Calculated properties

| Crystal | Symmetry | Case | Method | Remark | Magnetic moment per atom [μ_B/atom] |
|---|---|---|---|---|---|
| CrLi2NaO4 | I-42m, #121 | at 7.5 gigapascals | TASK | - | 0.1 |
| HfFeNaTe4 | Cm, #8 | - | r²SCAN | doubtful | 0.4 |
| Al2Rh4FeIn | P4/mmm, #123 | - | r²SCAN | not the ground state | 0.6 |
| GaNiPtRh | F-43m, #216 | under biaxial strain of +0.75% in the (110) plane | r²SCAN | - | 0.3 |
| TiTaO4 | Cmc21 | - | r²SCAN | - | 0.2 |
| FeNiF6 | R-3 | - | PBEsol+SOC | - | 0.7 |
| Cu3Pt2Co2 | C2/m, #12 | +1.5% (001) biaxial strain, out-of-plane dimension fixed | GGA-PBEsol | - | 0.6 |
| Ga2Co2Ir2TiHf | P-4m2, #115 | with the lattice vectors of HfMnIr2Co2Ga2 | mBEEF | - | 0.3 |
| Pu2SOCl2 | P-4m2, #115 | - | HSE | - | 1.7 |
| Ti3Cr5 | Im-3m | on the lattice of V3Cr5 | AM05 | - | 0.0 |
| MnNiSrGe2 | I-4m2, #119 | under biaxial strain of -1.5% in the (110) plane | r²SCAN | - | 0.6 |
| InCu3AuCo | P3m1, #156 | with the lattice vectors of PdAuCu3In | HSEsol | - | 0.3 |
| CoFeB2 | Amm2, #38 | - | r²SCAN | doubtful | 0.1 |
| PtIrBaO6 | P312, #149 | +1% (0001) biaxial strain, out-of-plane dimension fixed | OFR2 | - | 0.3 |
| SnMn2YSi | I4mm, #107 | +1% [110] uniaxial strain | r²SCAN | - | 0.0 |
| CoNi5 | P-62m | - | DFT-LDA | - | 0.8 |
| Ag7Co | Fm-3m, #225 | - | MS1 | not the ground state | 0.2 |
| Ni2IrV2Si4 | P3m1, #156 | +2% [0001] uniaxial strain | DFT-LDA | - | 0.1 |
| ZnVO3 | C2/c | spins alternating (001) planes | GGA-PBEsol | - | 0.0 |
| MnCa2Br6 | R-3, #148 | - | HLE17 | - | 0.6 |
| Pd3Cu5Co | Imm2, #44 | - | GGA-PBEsol | - | 0.2 |
| Pt7Co2 | P-31m, #162 | - | r2SCAN+SOC | - | 0.7 |
| PbFeBa2O6 | Fm-3m, #225 | - | GGA-PBEsol | not the ground state | 0.4 |
| NiCo5Ti6 | Immm, #71 | - | GGA-PBEsol | - | 0.2 |